First-principles data

Formula & Symmetry & Theory & Remark & Result & experiment \\
\hline
Cl6 Pb1 Sb1 Tl1 & P$\bar{3}$1c & r2SCAN+rVV10 & - & energy above the convex hull 76 meV atom⁻¹; cohesive energy 2.97 eV per atom; D$_{calc}$ 4.21 g/cm3; formation enthalpy with spin-orbit coupling -1.122 eV per atom & - \\
ordered BaW$_{0.5}$Mo$_{0.5}$O$_{4}$ & I$\bar{4}$ & DFT-HSE06 & - & calculated direct band gap 5.76 eV; calculated band gap including spin-orbit coupling 5.67 eV; calculated direct band gap with SOC 5.73 eV & - \\
O6 Ti1 W1 Zn1 & P$\bar{3}$1c & DFT-r2SCAN & - & calculated direct band gap with SOC 3.12 eV & - \\
Zr3TcHg2 & P4/mmm & DFT-r2SCAN & - & NN Zr–Tc separation 2.83 Å; NN Zr–Hg separation 3.06 Å & - \\
Ga1 P1 Ta4 & P4/mcc & DFT-r2SCAN & metallic, and in good metals electrons carry most of the heat & Pugh's ratio B/G 2.02; speed of sound (longitudinal) 5.05 km/s; shear-wave speed c$_{s}$ 2.76 km/s; average sound velocity 3.08 km/s; characteristic Debye temperature Θ 363 K; glass limit of κ$_{lat}$ 0.92 W/(m K) & - \\
C2 In1 Li1 N4 & Pbcn & DFT-r2SCAN & - & mean Bader basin volume V$_{Bader}$ of Li 3.5 Å³; mean Bader basin volume V$_{Bader}$ of In 12.2 Å³; mean Bader basin volume V$_{Bader}$ of C 6.5 Å³; mean Bader basin volume V$_{Bader}$ of N 16.5 Å³ & - \\
Cu1 Rh2 Zr3 & Cmmm & DFT-r2SCAN & - & modulus of rigidity (G) 38.6 GPa; Young modulus 107 GPa; Poisson's ratio σ 0.39; D$_{calc}$ 8.57 g/cm3; bulk modulus B 158 GPa; universal anisotropy index A^U 0.28 & - \\
Sc3Fe2Ge7 & Cmmm & DFT-r2SCAN & - & magnetization M 0.00 μB/atom & - \\
Pd1 Si1 Sm1 & Pnma & DFT-r2SCAN & - & perceptual lightness L* 72; CIE 1976 a* coordinate 0.00; yellowness (b*) 5; C* 5 & - \\
RbPb2YCl8 & P2/m & r2SCAN shifted to the HSE06 gap+SOC & - & refractive index at 589 nm at 32° to the c axis 1.87; principal refractive index at 589 nm (33° from a) 1.93; n$_{b}$(589 nm) 1.95 & - \\
KLiPbSe2 & C2/m & r2SCAN+rVV10 shifted to the HSE06 gap & - & static refractive index n(0) 2.39; ε$_{∞}$ 5.70; refractive index at a wavelength of 589 nm 2.65; double refraction at long wavelengths 0.094; birefringence (λ = 589 nm) 0.167; absorption threshold for vertical transitions at α = 1 μm⁻¹ 2.27 eV & - \\
barium titanium oxide (BaTiO$_{3}$) & P$\bar{3}$m1 & DFT-r2SCAN & - & modulus of rigidity (G) 78.4 GPa; Young modulus 200 GPa; Poisson's ratio σ 0.27; D$_{calc}$ 5.81 g/cm3; bulk modulus B 148 GPa; universal anisotropy index A^U 0.43 & BaTiO3 (P4mm): shear modulus = 37 GPa (298 K), Young's modulus = 105 GPa (ceramic, poled, typical value), Poisson's ratio = 0.34 (ceramic, 298 K, about 99% dense, ultrasonic), bulk modulus = 156 GPa; BaTiO3 (tetragonal, P4mm): density = 6.02 g/cm³ (calculated from crystal structure) \\